Calculated properties

According to PBEsol ΔSCF on r2SCAN+rVV10 geometries, a surface Ru atom (bonded to 9 Ru, and to 2 C and Ru of the adsorbate; 0.1 Å above the adsorbate-free surface's top heavy atom) beside intact adsorbed (benzene)(1,3-cyclohexadiene)ruthenium on clean (0001) surface of ruthenium (surface coverage 0.99 nm⁻²) (remark: its lab check passed, but had no case like this; partly dissociated, with a bond stretched by over 18%; at best metastable, as a reacted form is lower) has a Ru 3d5/2 BE (vs. EF, one-point calibration to experiment) of 279.78 eV and an EB(Ru 3d5/2) − EB(substrate Ru 3d5/2) of -0.21 eV.